First-principles data

Calculations on a Zn atom (bonded to 4 O; 3.73 Å from the defect) at an O vacancy (charge 0; the missing O was bonded to 4 Zn; nearest metals Zn at 1.6 Å, Zn at 1.7 Å, Zn at 1.7 Å, Zn at 2.0 Å and Zn at 3.1 Å) in amorphous oxide of Ga and Zn in the atomic ratio 1:5 with r2SCAN (remark: such values missed their lab check; a learned potential made the glass) yield a ⁶⁷Zn C_Q of 13.7 MHz and an electric-field-gradient (EFG) asymmetry η of 0.56.
With r2SCAN, we obtain for a Zn atom (bonded to 4 O; 3.11 Å from the defect) at interstitial H (charge -1; as H on metal; nearest metals Zn at 1.6 Å, In at 2.2 Å, Zn at 2.4 Å, In at 3.1 Å and Zn at 3.1 Å) in amorphous In-Zn oxide (In:Zn = 1:2) (remark: such values missed their lab check; a learned potential made the glass; usually not the lowest form at this charge) a ⁶⁷Zn C_Q of 25.2 MHz and an electric-field-gradient (EFG) asymmetry η of 0.38.
Calculations on a Zn atom (bonded to 4 O; 2.98 Å from the defect) at interstitial H (charge +1; as a hydroxyl; nearest metals In at 2.5 Å, In at 2.5 Å, In at 2.7 Å, Zn at 3.0 Å and In at 3.3 Å) in amorphous mixed oxide of indium, gallium and zinc in the atomic proportions 2:1:2 with LAK on r2SCAN geometries (remark: such values missed their lab check; a learned potential made the glass) yield a ⁶⁷Zn C_Q of 24.9 MHz.
Calculations on a Zn atom (bonded to 4 O; 3.37 Å from the defect) at interstitial H (charge -1; as H on metal; nearest metals Zn at 1.6 Å, Zn at 1.7 Å, Zn at 2.4 Å, Zn at 2.5 Å and In at 3.1 Å) in amorphous oxide of In and Zn in the atomic ratio 1:5 with HSE06 on r2SCAN geometries (remark: such values missed their lab check; a learned potential made the glass; usually not the lowest form at this charge) yield a ⁶⁷Zn C_Q of -10.1 MHz.
Calculations on a Zn atom (bonded to 4 O; 2.46 Å from the defect) at interstitial H (charge -1; as a hydroxyl; nearest metals Zn at 2.5 Å, Ga at 2.5 Å, Zn at 2.6 Å, Ga at 2.7 Å and Zn at 2.8 Å) in amorphous oxide of Ga and Zn in the atomic ratio 1:2 with HSE06 on r2SCAN geometries (remark: such values missed their lab check; a learned potential made the glass; it may ionize in a larger cell; metals trap two of the electrons, and in HSE06 such forms are almost never as stable as charge +1) yield a ⁶⁷Zn C_Q of -19.5 MHz.
With r2SCAN, we obtain for a Zn atom (bonded to 4 O; 3.72 Å from the defect) at an O vacancy holding one H (charge +1; as H on metal; the missing O was bonded to 1 Ga and 3 Zn; nearest metals Ga at 1.9 Å, Zn at 2.1 Å, Zn at 2.7 Å, Ga at 2.8 Å and Zn at 3.1 Å) in amorphous oxide of Ga and Zn in the atomic ratio 1:1 (remark: such values missed their lab check; a learned potential made the glass) a ⁶⁷Zn C_Q of -15.4 MHz and an electric-field-gradient (EFG) asymmetry η of 0.89.
With r2SCAN, we obtain for a Zn atom (bonded to 3 O; to 4 O without the defect; 2.69 Å from the defect) at an O vacancy (charge 0; the missing O was bonded to 2 Ga and 1 Zn; nearest metals Ga at 1.2 Å, Ga at 1.5 Å, Zn at 2.7 Å, Ga at 3.5 Å and Zn at 3.6 Å) in amorphous oxide of Ga and Zn in the atomic ratio 2:1 (remark: such values missed their lab check; a learned potential made the glass; includes a lasting rearrangement of the glass) a ⁶⁷Zn C_Q of 49.5 MHz and an electric-field-gradient (EFG) asymmetry η of 0.07.
Calculations on a Zn atom (bonded to 4 O; 3.93 Å from the defect) at an O vacancy holding one H (charge +1; as H on metal; the missing O was bonded to 2 In, 1 Ga and 1 Zn; nearest metals Ga at 1.7 Å, In at 2.2 Å, In at 2.5 Å, Zn at 2.5 Å and Ga at 3.2 Å) in amorphous mixed oxide of indium, gallium and zinc in the atomic proportions 2:1:3 with HSE06 on r2SCAN geometries (remark: such values missed their lab check; a learned potential made the glass) yield a ⁶⁷Zn C_Q of -21.3 MHz.